When HfTi₂InC (space group P4/mmm, no. 123) is calculated with PBEsol+DMFT, the largest lasting moment of a d shell in the paramagnet is 0.239 μB, the largest instantaneous moment of a d shell is 1.610 μB and the mass enhancement of the quasiparticles is 1.255.